| Crystal | Symmetry | Functional | Contrast of the reticle's dense line/space pattern [%] | Mask ΔBF between two pitches [nm] |
|---|---|---|---|---|
| intermetallic LuHf3Pt4Sn4 | P-43m, No. 215 | Meep, on r2SCAN | 93.8 | 6.5 |
| BaReOs3Si4 | P1 | Meep, on r2SCAN | 96.2 | 5.5 |
| HfIrSn | P-62m | Meep, on r2SCAN | 94.1 | 6.5 |
| PrHg6 | P4/mmm | Meep, on r2SCAN | 94.7 | 16.7 |
| tungsten iron boride (WFe2B2) | P42/mnm, No. 136 | Meep, on r2SCAN | 95.2 | 6.2 |
| intermetallic LiIr2Ga2Sn | P63/mmc, No. 194 | Meep, on r2SCAN | 97.0 | 6.0 |
| intermetallic Os2TaAl | Fm-3m, No. 225 | Meep, on r2SCAN+rVV10 | 92.4 | 7.5 |
| Re2RuOs | P-6m2 | Meep, on r2SCAN | 90.3 | 12.3 |
| SrThOs2Ir2B4 | F222 | Meep, on r2SCAN | 97.6 | 5.6 |
| strontium osmium boride (SrOs2B2) | Fddd, No. 70 | Meep, on r2SCAN | 97.7 | 5.9 |
| thorium copper silicide (ThCu2Si2) | I4/mmm, No. 139 | Meep, on r2SCAN | 93.9 | 6.7 |
| manganese monoboride | Cmcm, No. 63 | Meep, on r2SCAN | 95.9 | 6.1 |